Calculated properties

Compound & Space group & System & Theory & Remark & Defect formation energy [eV] \\
\hline
Ti$_{2}$NbB$_{4}$ & No. 71 & point defect V$_{\mathrm{Ti}}^{0}$, supercell size: 35 atoms, reference: pure elements & N12 & doubtful: it includes the strain energy of another functional's geometry & 5.7 \\
TeSO$_{4}$ & No. 9 & point defect V$_{\mathrm{O}}^{0}$ (site 1 of 4), supercell size: 24 atoms, reference: pure elements & HSE06 & - & 2.8 \\
Ca$_{5}$P$_{3}$H & No. 193 & point defect V$_{\mathrm{Ca}}^{0}$ (14-fold site), supercell size: 36 atoms, reference: pure elements & r2SCAN & - & 3.7 \\
NiNbO$_{4}$ & No. 109 & point defect V$_{\mathrm{O}}^{0}$ (next to 1 Nb and 2 Ni), supercell size: 36 atoms, reference: pure elements & PBEsol & - & 1.9 \\
In$_{4}$Al$_{4}$As$_{3}$Sb$_{5}$ & No. 42 & point defect V$_{\mathrm{Al}}^{0}$ (next to 2 As and 2 Sb), supercell size: 32 atoms, reference: pure elements & PET-OMAD-S (machine-learned potential) & - & 2.4 \\
Mo$_{7}$Ag & No. 12 & point defect Mo$_{\mathrm{Ag}}^{0}$, 32-atom supercell, Ag-rich conditions & PET-MAD-S 1.6 (machine-learned potential) & - & -2.2 \\
Sr$_{3}$AuIn$_{3}$Ge$_{2}$ & No. 157 & point defect V$_{\mathrm{Sr}}^{0}$, supercell size: 27 atoms, reference: pure elements & LDA & doubtful: it includes the strain energy of another functional's geometry & 3.5 \\
Ta$_{3}$Nb$_{4}$Fe & No. 123 & point defect V$_{\mathrm{Fe}}^{0}$, supercell size: 32 atoms, reference: pure elements & PET-OMat-S (machine-learned potential) & - & 1.9 \\
Pt8In2P & P4/mmm & neutral In interstitial, 33-atom cell, from the pure elements & optB88-vdW & doubtful: it includes the strain energy of another functional's geometry & 3.5 \\
Ga$_{5}$AlAsSb$_{5}$ & No. 6 & point defect Al$_{\mathrm{Ga}}^{0}$ (site 1 of 5), supercell size: 24 atoms, reference: pure elements & r2SCAN & - & -0.1 \\
In$_{4}$GaP$_{2}$As$_{3}$ & No. 1 & point defect V$_{\mathrm{P}}^{0}$ (next to 1 Ga and 3 In), supercell size: 30 atoms, reference: pure elements & LDA & doubtful: it includes the strain energy of another functional's geometry & 2.8 \\
Nb3SiN & Cmcm & neutral N vacancy, 30-atom cell, from the pure elements & HSE06 & doubtful: it includes the strain energy of another functional's geometry & 2.3 \\
NiSn$_{2}$ & No. 225 & point defect Sn$_{\mathrm{i}}^{0}$, 24-atom supercell, Sn-rich conditions & r2SCAN+SOC & doubtful & 4.3 \\
MgGa12 & Im-3 & neutral Ga interstitial, 26-atom cell, Mg-rich & HSE06 & doubtful: it includes the strain energy of another functional's geometry & 1.0 \\
CdRhF$_{6}$ & No. 148 & point defect V$_{\mathrm{Cd}}^{0}$, supercell size: 32 atoms, reference: pure elements & PBEsol & - & 4.5 \\
Ta$_{2}$RuNiSi$_{2}$ & No. 160 & point defect V$_{\mathrm{Ta}}^{0}$ (next to 1 Ni and 3 Ru), supercell size: 24 atoms, reference: pure elements & MS1 & doubtful: it includes the strain energy of another functional's geometry & 3.1 \\
SrPdZnGa & No. 160 & point defect V$_{\mathrm{Sr}}^{0}$, supercell size: 32 atoms, reference: pure elements & vdW-DF2 & doubtful: it includes the strain energy of another functional's geometry & 2.2 \\
Mn$_{4}$GeS$_{8}$ & No. 166 & point defect V$_{\mathrm{S}}^{0}$ (3-fold site), supercell size: 26 atoms, reference: pure elements & PET-OMat-S (machine-learned potential) & - & 1.1 \\
LaRh$_{2}$B$_{2}$N & No. 139 & point defect V$_{\mathrm{La}}^{0}$, supercell size: 30 atoms, reference: pure elements & SG4 & doubtful: it includes the strain energy of another functional's geometry & 5.2 \\
AuSb$_{2}$F$_{12}$ & No. 2 & point defect V$_{\mathrm{F}}^{0}$ (site 6 of 6), supercell size: 30 atoms, reference: pure elements & HSE06+D3(BJ) & doubtful: it includes the strain energy of another functional's geometry & 2.3 \\
W$_{2}$Ir$_{5}$Pt & No. 38 & point defect V$_{\mathrm{Pt}}^{0}$, supercell size: 32 atoms, reference: pure elements & PBEsol & - & 2.2 \\
Mg$_{3}$La$_{4}$ & No. 10 & point defect V$_{\mathrm{La}}^{0}$ (15-fold site), 28-atom supercell, Mg-rich conditions & r2SCAN & doubtful: it includes the strain energy of another functional's geometry & 1.4 \\
InGaB$_{2}$N$_{4}$ & No. 121 & point defect V$_{\mathrm{N}}^{0}$, supercell size: 32 atoms, reference: pure elements & OFR2 & doubtful: it includes the strain energy of another functional's geometry & 2.1 \\
YCuSi & No. 47 & point defect V$_{\mathrm{Y}}^{0}$ (next to 4 Cu and 8 Si), supercell size: 24 atoms, reference: pure elements & r2SCAN & doubtful: it includes the strain energy of another functional's geometry & 4.5 \\